{"formula": "bare m-ZrO2(-111) surface", "case": "Cl atom (bonded to Ta, and to Zr of the surface; one of 2 alike) of intact adsorbed TaCl5, surface coverage 0.75 nm⁻²", "xc": "r2SCAN on r2SCAN+rVV10 geometries", "ground-state Bader charge of Cl [e]": -0.62, "q_Bader(Cl) with the core hole (hole charge included) [e]": 0.03, "Bader electrons gained by the adsorbate upon core-hole creation (overestimates the charge transfer)": 0.18, "initial-state Cl 2p3/2 CLS range over like atoms (max − min) [eV]": 0.21}
{"formula": "1 ML H(fcc)/Ru(0001)", "case": "Cl atom (bonded to In; one of 3 alike) of intact adsorbed InCl3, surface coverage 0.99 nm⁻²", "xc": "r2SCAN on r2SCAN+rVV10 geometries", "ground-state Bader charge of Cl [e]": -0.58, "q_Bader(Cl) with the core hole (hole charge included) [e]": 0.06, "Bader electrons gained by the adsorbate upon core-hole creation (overestimates the charge transfer)": 0.48}
{"formula": "bare C54-TiSi2(001)", "case": "Cl atom (bonded to Mo) of intact adsorbed MoOCl4, coverage 0.64 per nm²", "xc": "r2SCAN on r2SCAN+rVV10 geometries", "remark": "the thin slab distorts; the surface is metastable, as it has a lower form; partly dissociated, with a bond stretched by over 18%; at best metastable, as a reacted form is lower", "ground-state Bader charge of Cl [e]": -0.56}
{"formula": "pristine Al(111)", "case": "Cl atom (bonded to Si) of intact adsorbed SiHCl3, surface coverage 0.91 nm⁻²", "xc": "r2SCAN on r2SCAN+rVV10 geometries", "remark": "partly dissociated, with a bond stretched by over 18%; at best metastable, as a reacted form is lower; a charge-transfer final state, so the main line may lie higher", "q_Bader(Cl) with the core hole (hole charge included) [e]": -0.06, "Bader electrons gained by the adsorbate upon core-hole creation (overestimates the charge transfer)": 0.55}
{"formula": "orthorhombic Ni2Si", "sg": "#62", "case": "interstitial chlorine atom, ground-state configuration, Cl adjacent to 4 Ni and 2 Si", "xc": "r2SCAN", "Bader charge on Cl [e]": -0.92, "QTAIM atomic basin volume of Cl [Å³]": 13.4}
{"formula": "clean β-Ga2O3(010) surface", "case": "Cl atom (in BCl2; bonded to B, and to Ga of the surface) of reacted BCl3 (split into BCl2 (on Ga and O) and Cl (on Ga)), surface coverage 0.73 nm⁻²", "xc": "r2SCAN on r2SCAN+rVV10 geometries", "remark": "the surface is metastable, as it has a lower form; other products may be lower", "ground-state Bader charge of Cl [e]": -0.62, "q_Bader(Cl) with the core hole (hole charge included) [e]": 0.06, "Bader electrons gained by the adsorbate upon core-hole creation (overestimates the charge transfer)": 0.26}
{"formula": "pristine Ir(111)", "case": "Cl atom (bonded to Ge, and to Ir of the surface; one of 3 alike) of intact adsorbed GeCl4, surface coverage 0.98 nm⁻²", "xc": "r2SCAN on r2SCAN+rVV10 geometries", "remark": "partly dissociated, with a bond stretched by over 18%; at best metastable, as a reacted form is lower", "ground-state Bader charge of Cl [e]": -0.45, "q_Bader(Cl) with the core hole (hole charge included) [e]": 0.01, "Bader electrons gained by the adsorbate upon core-hole creation (overestimates the charge transfer)": 0.66, "initial-state Cl 2p3/2 CLS range over like atoms (max − min) [eV]": 0.05}
{"formula": "bare Rh(111)", "case": "Cl atom (bonded to 3 Rh of the surface; one of 2 alike) of reacted WOCl4 (split into Cl2OW (on Rh) and 2 × Cl (on Rh)), coverage 1.01 per nm²", "xc": "r2SCAN on r2SCAN+rVV10 geometries", "remark": "other products may be lower", "ground-state Bader charge of Cl [e]": -0.38, "q_Bader(Cl) with the core hole (hole charge included) [e]": 0.01, "Bader electrons gained by the adsorbate upon core-hole creation (overestimates the charge transfer)": 0.68}
{"formula": "AlN(0001), with OH on three in four of the top Al atoms and H2O on the rest", "case": "Cl atom (no bond to the surface; accepting 3 H bonds from O) of reacted HCl (split into Cl (with no bond to the surface) and H (on O)), coverage 1.00 per nm²", "xc": "r2SCAN on r2SCAN+rVV10 geometries", "remark": "the slab has an unscreened polarization field; the surface is metastable, as it has a lower form; other products may be lower", "ground-state Bader charge of Cl [e]": -0.71, "q_Bader(Cl) with the core hole (hole charge included) [e]": 0.07, "Bader electrons gained by the adsorbate upon core-hole creation (overestimates the charge transfer)": 0.22}
{"formula": "bare m-HfO2(-111) surface", "case": "Cl atom (bonded to Hf of the surface) of the adsorbed product of the step SiCl3* → SiCl2* + Cl* (earlier: Si2Cl6 dissociates at its bond to SiCl3; SiCl3 = trichlorosilyl), surface coverage 0.76 nm⁻²", "xc": "r2SCAN on r2SCAN+rVV10 geometries", "remark": "the product may have lower forms", "ground-state Bader charge of Cl [e]": -0.70, "q_Bader(Cl) with the core hole (hole charge included) [e]": 0.04, "Bader electrons gained by the adsorbate upon core-hole creation (overestimates the charge transfer)": 0.21}
{"formula": "NbC", "sg": "Fm-3m", "case": "interstitial Cl, most stable site, Cl takes a site of C and pushes that atom out, Cl next to 6 Nb and 6 C, host C displaced off the lattice sites", "xc": "r2SCAN", "Bader charge on Cl [e]": -0.83, "QTAIM atomic basin volume of Cl [Å³]": 14.9}
{"formula": "zinc-blende CdTe", "sg": "F-43m", "case": "Ag on Cd's site next to Cl on Te's site, charge 0, atom: Cl with 3 Cd at 2.75 to 2.76 Å, part of the defect", "xc": "r2SCAN", "ground-state Bader charge of Cl [e]": -0.68}
{"formula": "one additional Cl atom incorporated in an amorphous Ta50C25N25 matrix", "case": "in one cell, at the most stable site, with nearby atoms Ta 2.40, Ta 2.44, C 2.56, Ta 2.63, C 2.75 Å away", "xc": "r2SCAN", "remark": "a most stable site has a host atom moved to another place, and a lower one may have been missed; a learned potential made the glass", "Bader charge on Cl [e]": -0.72, "approximate partial molar volume of chlorine (per atom) [Å³]": 9.7, "Δr_max over all host atoms (found for C) [Å]": 2.76}
{"formula": "clean InP(110) slab", "case": "Cl atom (bonded to In of the surface) of reacted SiHCl3 (split into Cl2HSi (on P) and Cl (on In)), surface coverage 0.68 nm⁻²", "xc": "r2SCAN on r2SCAN+rVV10 geometries", "remark": "other products may be lower", "ground-state Bader charge of Cl [e]": -0.64, "q_Bader(Cl) with the core hole (hole charge included) [e]": 0.06, "Bader electrons gained by the adsorbate upon core-hole creation (overestimates the charge transfer)": 0.26}
{"formula": "bare CoSi2(111), ending in a Si-Co-Si trilayer", "case": "Cl atom (in Cl3Nb; bonded to Nb, and to Si of the surface; one of 2 alike) of reacted NbCl5 (split into Cl3Nb (on Co and Si) and 2 × Cl (on Si)), coverage 0.91 per nm²", "xc": "r2SCAN on r2SCAN+rVV10 geometries", "remark": "other products may be lower", "ground-state Bader charge of Cl [e]": -0.68, "q_Bader(Cl) with the core hole (hole charge included) [e]": -0.08, "Bader electrons gained by the adsorbate upon core-hole creation (overestimates the charge transfer)": 0.62}
{"formula": "clean Cu2O(111) slab", "case": "Cl atom (in Cl2HSi; bonded to Si, and to Cu of the surface) of reacted SiHCl3 (split into Cl2HSi (on Cu and O) and Cl (on Cu)), surface coverage 0.81 nm⁻²", "xc": "r2SCAN on r2SCAN+rVV10 geometries", "remark": "another termination may be more stable; the surface is metastable, as it has a lower form; includes a rearrangement of the slab; other products may be lower", "ground-state Bader charge of Cl [e]": -0.70, "q_Bader(Cl) with the core hole (hole charge included) [e]": -0.05, "Bader electrons gained by the adsorbate upon core-hole creation (overestimates the charge transfer)": 0.27}
{"formula": "hydroxylated (111) surface of bixbyite-type Y2O3 with a bridging OH coverage of 3.1 nm⁻²", "case": "Cl atom (in ClMoO2; bonded to Mo, and to Y of the surface) of reacted MoO2Cl2 (split into ClMoO2 (on O and Y) and Cl (on Y)), surface coverage 0.52 nm⁻²", "xc": "r2SCAN on r2SCAN+rVV10 geometries", "remark": "other products may be lower", "ground-state Bader charge of Cl [e]": -0.65, "q_Bader(Cl) with the core hole (hole charge included) [e]": 0.04, "Bader electrons gained by the adsorbate upon core-hole creation (overestimates the charge transfer)": 0.27}
{"formula": "pristine Si0.5Ge0.5(100) with buckled dimers in a p(2×2) arrangement", "case": "Cl atom (bonded to Si of the surface; one of 2 alike) of reacted Cl2 (split into 2 × Cl (on Si)), surface coverage 0.82 nm⁻²", "xc": "r2SCAN on r2SCAN+rVV10 geometries", "remark": "one random arrangement of the alloy; other products may be lower", "ground-state Bader charge of Cl [e]": -0.77, "q_Bader(Cl) with the core hole (hole charge included) [e]": -0.03, "Bader electrons gained by the adsorbate upon core-hole creation (overestimates the charge transfer)": 0.25, "initial-state Cl 2p3/2 CLS range over like atoms (max − min) [eV]": 0.33}